First-principles data

Mo2S3Te, nanosheet by GAM (remark: doubtful) => electron affinity (EA) 4.48 eV
Ge2SSe3, nanosheet by r2SCAN (remark: doubtful) => electron affinity (EA) 5.83 eV
ScGeBiTe4, nanosheet, +3% in-plane biaxial strain by r2SCAN (remark: doubtful) => electron affinity (EA) 5.20 eV
WMoS4, nanosheet by LDA => electron affinity (EA) 4.40 eV
HfS2, sheet by MS2 => electron affinity (EA) 5.12 eV
Hg6TeS3Se2, nanosheet by HSE06@PBE (remark: doubtful) => electron affinity (EA) 4.69 eV
SnS, sheet by PBEsol => electron affinity (EA) 3.21 eV
HfSn2S6, nanosheet, +1.2% in-plane biaxial strain by HSE06@PBE => electron affinity (EA) 5.37 eV
Sb2S3, nanosheet by PBEsol => electron affinity (EA) 4.25 eV
In2Si2P3Br3, nanosheet by PBEsol (remark: doubtful) => electron affinity (EA) 4.21 eV
CoCrS2Br2, nanosheet, ε = +2% along the shortest lattice translation, zero transverse strain by PBEsol => electron affinity (EA) 5.51 eV
Pt3S2Te2Se2, nanosheet, +2% in-plane biaxial strain by optB86b-vdW => electron affinity (EA) 4.48 eV
Hf3TiS8, sheet, -1.5% biaxial strain in its plane by r2SCAN => electron affinity (EA) 5.62 eV
InSiTe3, sheet by LDA => electron affinity (EA) 4.52 eV
CoI2, nanosheet, same cell size and shape as CdI2 by r2SCAN => electron affinity (EA) 5.11 eV
CdSnSeTe, nanosheet, +2% in-plane biaxial strain by r2SCAN (remark: doubtful) => electron affinity (EA) 4.60 eV